{"formula": "SrAg2SnS4", "sg": "I222", "case": "conduction electrons", "xc": "r²SCAN+SOC", "remark": "The undoped crystal's own electrons and holes change the coefficient by 10 μV/K or more up to 10¹⁸ per cm³ at 900 K, and the second set's often at heavier doping and lower temperature too. Those values hang on the gap, and on giving electrons and holes the same relaxation time. r2SCAN usually makes a gap too narrow. HSE06 gives these bands a gap of 1.11 eV", "thermoelectric power at 600 K and a carrier density of 1e+18 cm⁻³ [uV/K]": -433, "thermoelectric power at 600 K and a carrier density of 1e+19 cm⁻³ [uV/K]": -246, "thermoelectric power at 600 K and a carrier density of 1e+20 cm⁻³ [uV/K]": -89}
{"formula": "wurtzstannite Cu2CdGeS4", "xc": "r2SCAN", "slope of Eg(T) at room temperature [meV/K]": -0.28, "zero-point renormalization of the band gap [meV]": -85, "band-gap renormalisation ΔEg at room temperature [meV]": -130, "thermal shift of the energy gap on going from 0 to 300 K [meV]": -45, "mean optical dielectric constant": 7.80}
{"formula": "C10H16CdN2O4S4", "sg": "P-1", "xc": "HSE06", "high-frequency dielectric constant": 2.72, "optical refractive index": 1.65, "birefringence magnitude": 0.157, "sub-bandgap reflectance": 0.060, "electronic dipole polarizability [Å³ per formula unit]": 34.1}
{"formula": "LaCoIrO6", "sg": "P312", "case": "at a temperature of 300 K", "xc": "r²SCAN+U", "κL along a [W/(m K)]": 5.7, "κph ∥ b [W/(m K)]": 5.7, "κL along c [W/(m K)]": 5.0}